First-principles data

r²SCAN gives neutral Cuᵢ in Cd₂STe [No. 160] (48-atom supercell, referenced to the pure elements) a defect formation enthalpy ΔH_f of 1.73 eV.
MACE-MPA-0 (machine-learned potential) gives MoTi₃Si₄ [No. 47] a volume per atom of 14.5 Å3/atom.
PBEsol gives neutral V_Zr in TaZrHfSi₆ [No. 3] (supercell of 36 atoms) a DOS within ~0.4 eV of E_F of 0.341 states/eV per atom.
r²SCAN predicts that Ni₂PtMn [No. 123] has a DOS within ~0.4 eV of E_F of 0.665 states/eV per atom, a degree of spin polarisation around E_F of -23.97 % and a largest local magnetic moment (spin contribution) of 3.792 μ_B.
r2SCAN+D3(BJ)-ATM predicts that a neutral Zn vacancy (site 2 of 3) in Zn6S5Te [C2] (36-atom cell) has a computed largest spacing between adjacent energy levels near the Fermi level of 2.337 eV and a computed HOMO-LUMO energy gap ΔE_HL of 0.000 eV.
v2-sregTM gives a (100)-oriented Y₂BaO₂ surface [No. 139] (d_slab = 7.9 Å) a DOS within ~0.2 eV of E_F of 0.810 states/eV per atom.
HSE06 predicts that the (110) surface of Sr2Ta2O7 [C2/m] (16.7 Å film) has a mean nearest-neighbour distance of 1.959 angstrom, a film thickness (nucleus to nucleus) of 15.64 angstrom and a smallest interatomic separation of 1.818 angstrom.
r²SCAN predicts that Bi_Ge in ZrLaGe [No. 139] (site fraction 1/10) has a substitutional energy of 0.14 eV.
PET-MAD-S 1.6 (machine-learned potential) gives Hf4RuRh3 [I4/mmm] a formation energy from the elements of -0.88 eV atom⁻¹.
BLYP gives Zn2ZrTiSn2O10 [Cm] a hole eff. mass (directional harmonic avg.) of 2.442 mₑ.
SOGGA predicts that Mo_Bi in Bi₂Y₃S [No. 164] (site fraction 1/8) has a DOS within ~0.4 eV of E_F of 0.475 states/eV per atom.
optB86b-vdW gives AgPdSrGe₂ [No. 119] a DOS within ~0.4 eV of E_F of 0.451 states/eV per atom.
HSE06 predicts that Hf2GaN [R-3m] has a DOS within ~0.4 eV of E_F of 0.285 states/eV per atom.
MS0 gives BiSc₄TeSe₂ [No. 119] a DOS within ~0.4 eV of E_F of 0.561 states/eV per atom.
WC predicts that a (101̄0)-oriented In₃AgAu₂Ca₃ surface [No. 189] (d_slab = 13.7 Å) (remark: doubtful: it includes the strain energy of another functional's geometry) has a specific surface energy of 1.10 J m⁻².
LDA gives neutral V_Zr (14-fold site) in Al₂Zr₅Sb [No. 69] (32-atom supercell, referenced to the pure elements) (remark: doubtful: it includes the strain energy of another functional's geometry) a defect formation enthalpy ΔH_f of 2.82 eV.